Al7BN8 in Cm, no. 8, Ta_Al defect, an ordered alloy, on the 4b site with 4 N neighbours at a mean 1.90 Å; r²SCAN with HSE06 band edges (remark: spin-orbit coupling matters here, and is left out; less sure for a partly filled d or f shell; a charge may not be stable; the carriers may be the host's own; the host's gap may be too narrow); transition level above valence band (-1/-2) 4.88 eV; transition level below conduction band (-1/-2) 0.21 eV
alpha-quartz SiO2, V_O-Zr_Si pair, net spin 0 μB at charge +2 and 1 μB at charge +1, in a metastable form at charge +2; DD-r²SCAN (remark: one charge is never the lowest (negative U)); transition level above valence band (+2/+1) 4.84 eV; transition level below conduction band (+2/+1) 5.74 eV